Computed values

compound & case & theory & remark & a-axis length [Å] & lattice parameter c [Å] \\
\hline
wurtzite Al0.75Sc0.25N with In on 12.5% of the cation sites & stress-free, one quasi-random Al30Sc12In6N48 cell & HSE06 & not checked against measurements & 3.267 & 5.110 \\